single Ru adatom on a 1-ML pseudomorphic Co overlayer on Cu(111) | RPBE (remark: the same calculation in r2SCAN+rVV10 missed its lab check on metal adatoms; the added element's arrangement is assumed) | adsorption energy relative to the free atom (negative = bound): -4.707 eV
individual Ir ad-atom on Ir(111) whose topmost layer has one in four atoms replaced by W | RPBE (remark: the same calculation in r2SCAN+rVV10 missed its lab check on metal adatoms; the added element's arrangement is assumed) | adsorption energy relative to the free atom (negative = bound): -5.533 eV